Calculated properties

| Crystal | Symmetry | Functional | Remark | Formation energy [eV per atom] |
|---|---|---|---|---|
| anti-ThCr2Si2-type Er2BiO2 | #139 | DFT-PBEsol | - | -2.60 |
| Ga5AlNP5 | #8 | PET-MAD-S 1.6 (machine-learned potential) | - | -0.46 |
| LiBaSrCuO4 | #47 | hybrid DFT (HSE06) | - | -1.87 |
| MoVS2Se2 | #187 | r²SCAN+D3(BJ) | - | -0.92 |
| ordered PbSe0.75Te0.25 | #12 | r²SCAN+rVV10+SOC | - | -0.52 |
| InAlBSb3 | #8 | DFT (r2SCAN) | - | 0.07 |
| HgZn5S6 | #156 | WC | - | -0.70 |
| Ga5AlP2As4 | #146 | rSCAN | doubtful: it includes the strain energy of another functional's geometry | -0.50 |
| cesium aluminate | #141 | RPA@r²SCAN | - | -2.86 |
| KCP | #9 | PET-OMat-S (machine-learned potential) | doubtful: it relaxed to a cell whose proportions differ from the given one's by over 8% | 0.49 |
| cherepanovite (rhodium monoarsenide) | - | optB88-vdW | - | -0.37 |
| TiCoCuAl | #47 | DFT-PBEsol | - | -0.34 |
| HfZrSe3Te | #156 | MS0 | doubtful: it includes the strain energy of another functional's geometry | -1.26 |
| ordered MoS1.5Se0.5 | #156 | rev-vdW-DF2 | - | -0.95 |
| CaPdRhP2 | I-4m2 | WC | - | -0.97 |
| ordered Mg0.75Zn0.25S | #166 | optB86b-vdW | - | -1.38 |